Calculated properties

formula & symmetry & functional & average distance from Pb to its 8 nearest neighbors [Å] \\
\hline
SrPbCuO2F2 & Cmcm & r²SCAN & 2.586 \\